## V_O + N near the interface of a-Al$_{2}$O$_{3}$ on bixbyite In$_{2}$O$_{3}$(001), z = 1.9 Å into amorphous Al$_{2}$O$_{3}$, with z = 0 at interface 1
TASK results
remark: one site in one model; the same calculation in HSE06 missed its lab check
transition level above valence band of bixbyite In2O3 (+2/+1): 1.15 eV
transition level above valence band of bixbyite In2O3 (+1/0): 1.09 eV